{"formula": "Ta2O5", "sg": "Pmm2", "case": "+3% biaxial strain in the (001) plane", "xc": "DFT-PBEsol", "strain energy per atom [meV/atom]": 26.27, "⟨σ∥⟩ (tension positive) [GPa]": 11.64}
{"formula": "Al4O5", "sg": "Cmcm, #63", "case": "at p = 5 GPa", "xc": "DFT-PBEsol", "longest Al–neighbour distance in the first coordination sphere [Å]": 1.939, "volumetric change [%]": -3.679}